DFT results

IrRuRh₄Ni₂Al₈ in No. 44; vdW-DF-cx (remark: doubtful: it includes the strain energy of another functional's geometry); ΔH_mix relative to RuRh₂NiAl₄ (Amm2) and IrRh₂NiAl₄ (Amm2): 2.041 meV/atom